First-principles data

compound	space group	system	observed	method	remark	result
Fe2PtPd	Pmm2	in the unit cell of Fe2PtNi	-	r²SCAN	-	magnetic moment 1.6 μB per atom
CdZn3STe3	Pmm2	-	-	Stillinger-Weber (force field)	-	volume 27 Å³ per atom
InScAl2N4	P3m1	-	-	LDA	-	mean electronic relative permittivity 5.900
AgC12	-	free-standing 2D crystal	-	LDA	-	density of states within about 0.2 eV of the Fermi level 0.079 states/eV per atom
BaCaHf2O6	I-42m	-	-	PBE	-	computed smallest direct gap 4.082 eV
PtPdSi2	Pmn21	-	-	PBE	-	density of states within about 0.2 eV of the Fermi level 0.242 states/eV per atom
Zr2CoCu	Pm	+1.5% [001] uniaxial strain, lateral dimensions fixed	-	EAM (force field)	doubtful: it relaxed to a cell whose proportions differ from the given one's by over 8%	energy relative to the unstrained cell 2.159 meV/atom; uniaxial stress, positive in tension 2.759 GPa
titanium trifluoride (TiF3)	-	free-standing 2D crystal	-	HSEsol	doubtful: this k-mesh is coarse for a metal	electron affinity 4.0 eV
rhodochrosite (manganese carbonate)	-	[0001]–[11-20] shear strain: +4.5%	-	PBE	not the ground state	magnetic moment 1.0 μB per atom
Co2Ni3Cu2	Cm	-	-	PET-OMat-S (machine-learned potential)	without LO-TO splitting	highest zone-center phonon 272 cm⁻¹
zirconium nitride (ZrN)	Fm-3m	in the unit cell of TiN	-	r²SCAN	-	density of states within about 0.2 eV of the Fermi level 0.249 states/eV per atom; mean Fermi velocity 12.57 10⁵ m/s
nickel arsenide (NiAs)	Cmc21	-	NiAs (hexagonal, P63/mmc): formation enthalpy = -72 kJ/mol (298 K)	PBE	-	formation energy -0.3 eV per atom
CaCuP	P63/mmc	+1.5% [0001] uniaxial strain	-	PBEsol	-	volume 18 Å³ per atom
Al2AsSb	R3m	-2% [11-20] uniaxial strain	-	PET-MAD-S 1.6 (machine-learned potential)	-	lowest optical phonon at the zone centre (negative if imaginary) 61.36 cm⁻¹
Co3Ni2Ag	P-3m1	-	-	PW91	-	density of states within about 0.2 eV of the Fermi level 1.183 states/eV per atom; spin polarisation near the Fermi level -71.24 %; largest spin moment on one atom 1.778 μB
TiVO4	I-4m2	initially of Imm2 symmetry	-	HSE06	-	largest spin moment on one atom 0.802 μB
Sr3Mo2O9	R-3c	P = 6 GPa	-	LDA	-	volume 12 Å³ per atom
V2W3C2N3	Pm	under biaxial strain of -1.5% in the (001) plane	-	PBEsol	-	density of states within about 0.2 eV of the Fermi level 0.181 states/eV per atom
CsCu3S2	P-3m1	-3% [1-100] uniaxial strain	-	PBE+D3+SOC	-	electron effective mass 0.48 electron masses
Sn2CdTe3	P-3m1	-	-	PBE	-	density 6.491 g/cm³; mean distance to the nearest neighbour 3.130 Å; lattice constant a 4.477 Å; lattice constant c 10.80 Å; mean distance from the Cd site to its 6 nearest neighbours 3.082 Å
HfZr2GeO8	Amm2	at 3 GPa	-	LDA	-	computed smallest direct gap 2.652 eV
Ca2CuO2Br2	-	free-standing 2D crystal, +0.8% in-plane biaxial strain	-	LDA	-	work function 5.7 eV
AuBS2	I-42d	-	-	rSCAN	-	hole mass (harmonic mean over directions) 0.677 m_e
TiZrC2	P4/mmm	-	-	rev-vdW-DF2	-	elastic constant C13 106.4 GPa; elastic constant C33 498.9 GPa; elastic constant C44 157.3 GPa; Poisson's ratio (Hill average) 0.210; longitudinal speed of sound in a polycrystal 8.925 km/s; transverse speed of sound in a polycrystal 5.407 km/s